DFT results

Al1 Au1 O6 Sn2 [Pmm2, No. 25], pressure: 5 GPa
functional: PBEsol
remark: doubtful
density of states within about 0.2 eV of the Fermi level: 0.189 states/eV per atom

Fe1 Ta2 Zr1 [P4/mmm, No. 123]
functional: SevenNet-l3i5 (machine-learned potential)
remark: without LO-TO splitting
top optical phonon: 157 cm-1

As1 B1 In2 P2 [Imm2, No. 44]
functional: PET-OMAD-S (machine-learned potential)
remark: without LO-TO splitting
top optical phonon: 697 cm-1

Ge3 La1 Rh1 [I4mm, No. 107], (110) plane strained biaxially by -3%
functional: optB88-vdW
volume: 20.2 Å³/atom